Calculated properties

At the r2SCAN level, N on Si's site next to interstitial O in diamond cubic Si in Fd-3m (charge 0, C1 symmetry, local vibrational mode: the 3rd highest of 4) shows a fractional contribution of the defect's nitrogen atom to the kinetic energy of the mode of 0.74, a fraction of the mode's kinetic energy on a Si atom 1.62 Å from the defect's O atom of 0.12, a fraction of the mode's kinetic energy on a Si atom 1.81 Å from the defect's N atom of 0.06, a fraction of the mode's kinetic energy on a Si atom 1.85 Å from the defect's N atom of 0.05 and a displacement angle θ relative to ⟨111⟩ (defect N) of 25 deg.
According to ωB97M-V//ωB97X-D3(BJ), the gas-phase dissociative electron attachment e⁻ + HNEt2 → CH3CHNHCH2CH3⁻ + H (parent molecule: diethylamine) (remark: not checked against measurements) has a thermochemical threshold at 0 K of 4.22 eV.
According to r2SCAN on r2SCAN+rVV10 geometries, a C atom (in CH3Zn; bonded to 3 H and Zn) of reacted ZnMe2 (split into CH3Zn (on Ru) and CH3 (on Ru)) on bare (0001)-oriented ruthenium surface (adsorption density 0.99 nm⁻²) (remark: other products may be lower; a charge-transfer final state, so the main line may lie higher) has a final-state partial charge on C from Bader analysis, including the charge of the core hole of -1.17 e and a Bader electron gain ΔN of the adsorbate in response to core ionization (overestimates the transferred charge) of 0.65.
At the PBEsol level, Ir₈₀Si₂₀ (amorphous) (melted and then quenched) (remark: a learned potential made the glass) shows a typical nearest Si–Si distance of 3.30 Å, a typical Si→Ir NN distance of 2.36 Å and a typical nearest Ir–Ir distance of 2.62 Å.
According to B2GP-PLYP-D3(BJ)//ωB97X-D3(BJ), the gas-phase dissociative ionization e⁻ + ZnMe(SiCl3) → Zn(SiCl3) + CH3⁺ + 2 e⁻ (remark: not checked against measurements) has a thermochemical threshold at 0 K of 12.74 eV.
According to ωB97M-V//ωB97X-D3(BJ), the gas-phase reaction Al(CH3CH(CH3)O)(CH3)2 + SiH3NHSiH3 → Al(N(SiH3)2)(CH3)2 + CH3CH(CH3)OH (second reactant: a molecular model of an imide bridge; surface modeled: silicon nitride) (remark: not checked against measurements; the saddle lies below the separated products) has a singlet TS enthalpy relative to isolated reactants (T = 298 K) of -29.7 kJ/mol.
According to B3LYP-D4/C-PCM, the third intermediate in the aqueous oxidation of the Si-Sn bond of SiF3-SnH3 (a cluster model of SiGeSn) by HO2⁻ (3 further explicit waters, etchant at 1 mol/L, multistep oxidation; at this point: with the bond broken and a new group on the center) has a Si(central)–Sn(leaving) bond length of 4.765 Å.
At the B3LYP-D4/C-PCM level, aqueous SiF2-NH in the ring SiF2NH(SiH2NH)2 (unreacted, with the bond to be attacked shown as a dash) shows a Si(central)–N(leaving) bond length of 1.686 Å.
At the PBE0-D3(BJ)//ωB97X-D3(BJ) level, gaseous TaCl3(NEtMe) (name: trichloro(ethylmethylamido)tantalum) (remark: not checked against measurements; a ground state's spin is unsure) shows an AEA of 0.98 eV and a first VDE of the corresponding monoanion of 1.57 eV.
At the HSE06 ΔSCF level, an O atom (bonded to 2 Si at 1.59 to 1.77 Å with an angle of 157°; 3.6 Å from the defect's centre; 1.9 Å into the amorphous SiO2 from the interface) at an O dangling bond (backed by one Si) (charge -1; 2.6 Å into the amorphous SiO2 from the interface) in a stack of SiO2 on Si(001) (model 2) (remark: atoms' shifts narrowly missed their lab check; one small model of the interface) shows a change in the same atom's O 1s binding energy on introducing the defect of -2.17 eV.
At the HSE06 level, interstitial Fe inside the layer in free-standing monolayer 1T-SnS2 (remark: the same atoms are lower as another defect; not checked against measurements) shows a binding energy of the free neutral atom to the sheet (positive if bound) of 1.94 eV.
At the transition-state theory on r2SCAN+rVV10 level, pyridine adsorbed on Cu₂O(100) with 5.6×10¹⁴ cm⁻² bridging OH (copper native oxide model) (1.43 nm² supercell, gas pressure 10 Pa) (remark: not checked against measurements) shows a log₁₀ of the equilibrium fractional surface coverage of the undissociated molecule at 250 °C, reactions excluded of -5.5.
According to transition-state theory on HSE06-D3(BJ)//r2SCAN+rVV10, H2O adsorbed on a full inhibitor layer of ethanol (bound by EtOH + OH* → C2H5O* + H2O; 3.4 per nm²) on amorphous SiO₂ surface with an OH density of 4.1 nm⁻² (1.45 nm² supercell, gas pressure 10 Pa) (remark: r2SCAN+rVV10 missed its lab check on layers' densities and losses; one patch of a glass that a learned potential made; the slab has a lower form) has a log₁₀ of the equilibrium fractional surface coverage of the undissociated molecule at 250 °C, reactions excluded of -7.7.
According to HISS, fluorine substituting for oxygen in amorphous indium gallium zinc oxide (In:Ga:Zn = 2:1:3) (at an O site originally bonded to Ga at 1.84 Å, Zn at 2.00 Å, Ga at 2.15 Å, In at 2.18 Å) (remark: a learned potential made the glass; not checked against measurements; one site in one model) has an energy change on filling the oxygen vacancy from ½F₂ (charge 0 before and +1 after, Fermi level at the conduction band edge, negative if favourable) of -4.47 eV and an energy change on filling the oxygen vacancy from ½F₂ (charge +2 before and +1 after, Fermi level at the conduction band edge, negative if favourable) of -4.80 eV.
At the ωB97X-D3(BJ) level, the gas-phase oxygen atom transfer (OAT) reaction of MoO₂F₂ with CO forming MoOF₂ and CO₂ shows a Hirshfeld partial charge on the Mo atom of the first product of 0.90 e, a length of the newly formed C–O bond in the second product of 1.16 Å, a Mayer bond index for the C-O bond formed in the second product of 2.11 and a q(C) (Hirshfeld, second product) of 0.35 e.
At the RPBE//rev-vdW-DF2 level, the reaction CoH(PF3)4(g) + 1/2 Si2Cl6(g) + H2(g) → CoSi(s) + 4 PF3(g) + 3 HCl(g) (remark: this method missed its lab check, putting depositions too far uphill) shows a ΔE_rxn (electronic) of 2.33 eV, a ΔG_rxn (200 °C, each gas at 1 bar) of -1.29 eV, a ΔG_rxn (300 °C, each gas at 1 bar) of -1.99 eV and a ΔG_rxn (400 °C, each gas at 1 bar) of -2.67 eV.
According to LAK on r2SCAN geometries, interstitial H (charge 0; as H on metal; nearest metals Ga at 2.0 Å, Ga at 2.7 Å, Ga at 2.8 Å, Ga at 3.0 Å and Ga at 3.1 Å) in amorphous In-Ga oxide (In:Ga = 1:2) (remark: not checked against measurements; a learned potential made the glass; this form is never the stable one in HSE06) has a standard deviation of the full EPR spectrum due to In, Ga and H hyperfine splittings of 23.9 mT, a residual In, Ga and H hyperfine-induced ESR width without the dominant nucleus (SD of the full spectrum about its centre) of 7.4 mT and a spin-density participation ratio normalised to a cell of about 180 atoms of 0.018.
According to HSE06, O2 on Se's site in free-standing monolayer 1T-HfSe2 (remark: depends on the cell's size; the same atoms are lower as another defect; not checked against measurements) has an E_f(q = 0), O₂ gas and solid Se references of -4.02 eV.
According to RPBE on r2SCAN geometries, Mg substituting for Zr at the I2 intrinsic stacking fault on (0001) in Zr in P6₃/mmc (remark: not checked against measurements) has an E_seg at the site nearest the fault plane, negative for binding of -0.044 eV and a ΔE_seg (most favorable site near the fault, negative = segregation favored) of -0.086 eV.
According to a collision-limit estimate on ωB97M(2)//PBE0-D3(BJ), the gas-phase reaction MoCl5(py) → MoCl5 + pyridine (py: pyridine) (remark: not checked against measurements) has a maximum possible log10 k∞ at 200 °C, k∞ in s⁻¹ of 5.9, a maximum possible log10 k∞ at 300 °C, k∞ in s⁻¹ of 8.1 and a maximum possible log10 k∞ at 400 °C, k∞ in s⁻¹ of 9.7.
At the r2SCAN with semicore states level, an O atom (bonded to 1 In and 2 Ga at 1.88 to 2.17 Å) in a-InGaZnO (In:Ga:Zn = 1:3:2) (pristine, quenched model 3) (remark: such values missed their lab check; a learned potential made the glass) shows a NQCC C_Q for ¹⁷O of 3.16 MHz.
According to LDA, polar orthorhombic Hf₀.₅Zr₀.₅O₂ with Ce substituting for 18.8% of the cations (0 GPa, Hf₁₃Zr₁₃Ce₆O₆₄ quasirandom supercell, single configuration) has a lattice parameter a of 5.239 Å, a b-axis lattice parameter of 5.086 Å and a unit-cell dimension along the c axis of 5.102 Å.
At the CCSD(T)//ωB97X-D3(BJ) level, the reaction CHI₃(g) + e⁻ → CI₃⁺(g) + H(g) + 2e⁻ shows a thermochemical threshold at 0 K of 11.31 eV.
According to LDA on r2SCAN geometries, slip by 1/2[1-11] on (110) in Ta in Im-3m (under 2% compressive biaxial strain in the plane) (remark: not checked against measurements) has a γus (normal relaxation only) of 746 mJ/m².